| formula | system | theory | Ga-F distance in the product between the atoms that were meant to bond [Å] |
|---|---|---|---|
| GaN(10-10) with each topmost Ga capped by one OH and each topmost N by one H | etch step *Ga + *OH + HF(g) → *Ga-F + H2O(g) (HF turning OH into H2O), 0.99 nm² slab model | r2SCAN+rVV10 | 3.43 |